DFT-HSE06 run on Mg4NiCu (P4/mcc, tetragonal), Li dopant on a Mg site (Li_Mg), x_Li = 12.5% finished: average DOS within approximately ±0.4 eV of the Fermi level = 0.289 states/eV per atom